DFT results

[r2SCAN+rVV10] BiAgCuBaSb (No. 129): density = 8.14 g/cm³, cohesive energy = 3.49 eV/atom, states at Fermi level = 0.31 per eV per atom
[r2SCAN meta-GGA] Ag4TlSe3 (No. 123): density = 7.65 g/cm³, energy above competing phases = 28 meV/atom, states at Fermi level = 0.47 per eV per atom
[r2SCAN meta-GGA] Ag18PdN6Se5O18 (P1): density = 6.64 g/cm³, cohesive energy = 3.10 eV/atom
[r2SCAN meta-GGA] TaNb2B4 (Immm): density = 9.35 g/cm³, energy above competing phases = 15 meV/atom, cohesive energy = 7.34 eV/atom, states at Fermi level = 0.27 per eV per atom
[r2SCAN+rVV10] Bi4As2S3 (No. 164): density = 7.57 g/cm³, energy above competing phases = 60 meV/atom, cohesive energy = 3.05 eV/atom
[r2SCAN+D4] MoTaS4 (No. 6): density = 5.94 g/cm³, energy above competing phases = 9 meV/atom
[r2SCAN meta-GGA] NbTiN2 (No. 59): density = 6.95 g/cm³, energy above competing phases = 83 meV/atom, cohesive energy = 6.73 eV/atom, states at Fermi level = 0.36 per eV per atom
[r2SCAN meta-GGA] ScBaO3 (No. 221): density = 5.24 g/cm³, energy above competing phases = 98 meV/atom, cohesive energy = 5.95 eV/atom, states at Fermi level = 0.68 per eV per atom
[r2SCAN meta-GGA] Nb3Se4 (No. 176): density = 6.40 g/cm³, energy above competing phases = -47 meV/atom, cohesive energy = 5.22 eV/atom, states at Fermi level = 0.46 per eV per atom
[r2SCAN meta-GGA] Ba3NaO (No. 38): density = 3.17 g/cm³, energy above competing phases = 55 meV/atom, cohesive energy = 3.09 eV/atom, states at Fermi level = 0.67 per eV per atom
[r2SCAN+rVV10] CdTl2Br8 (No. 12): density = 5.57 g/cm³, energy above competing phases = 14 meV/atom, cohesive energy = 2.32 eV/atom
[r2SCAN+rVV10] SnCd4Ag8Si3Te8Se8 (No. 5): density = 5.78 g/cm³, energy above competing phases = 65 meV/atom, cohesive energy = 3.11 eV/atom